{"formula": "CsPdF3", "sg": "#194", "xc": "r²SCAN", "remark": "the magnetic order is undecided", "largest atomic moment [μB]": 1.38, "magnetisation [T]": 0.00, "lead of parallel spins over the best other order [meV per magnetic atom]": -0.3}
{"formula": "UMgOs2", "sg": "#225", "xc": "PBE", "largest atomic moment [μB]": 0.86, "magnetisation [T]": 0.14, "size of the spin polarisation at Fermi level [%]": 63, "lead of parallel spins over the best other order [meV per magnetic atom]": 15}